DFT results

crystal & space group & theory & theoretical DD-RSH-CAM minimum direct gap minus fundamental gap [eV] \\
\hline
YVO4 & I41/amd & DD-RSH-CAM with spin-orbit coupling & 0.00 \\